Simulation summary

r2SCAN gives substitutional Rh on the Y site (RhY) in YAG (YAG) a distance from the Rh atom to its nearest neighbour, O (charge 0) of 2.11 Å, a displacement of the Rh atom from the lattice site (charge 0) of 0.26 Å, a distance from the Rh atom to its nearest neighbour, O (charge -2) of 2.07 Å and a displacement of the Rh atom from the lattice site (charge -2) of 1.01 Å.